Simulation summary

Formula  Symmetry  Functional  Remark  Result
Ti2GeO6  P42/mnm  DFT (r2SCAN)  -  volume per atom 10.1 Å3/atom
CoGeO2(OH)2  Fdd2  a study of an altermagnet's splitting in HSE06 (with r²SCAN+U's k-mesh correction)  from a coarse k-mesh  mean AM spin splitting at the HSE06 level 0.059 eV
CH3SCl5  P-1  r²SCAN+D4  -  volume per atom 19.6 Å3/atom
CoNi2Na3O6  C2/m  r²SCAN+U  -  calculated density 4.79 g/cc; energy relative to competing phases 34 meV atom⁻¹
Ni5Li4O10  C2/m  r²SCAN+U  -  volume per atom 8.8 Å3/atom
defect chalcopyrite In2ZnSe4  -  hybrid DFT (HSE06)  -  ΔEf -0.73 eV atom⁻¹
CoNbP  P6_3/mmc  DFT (r2SCAN)  -  ΔEf -0.66 eV atom⁻¹
AcLaCl6  P-6  r²SCAN+rVV10  -  ΔEf -2.91 eV atom⁻¹